Computed values

HfZr2N3 (I4/mmm, No. 139) by r2SCAN+rVV10 => volume 11.8 Å³ per atom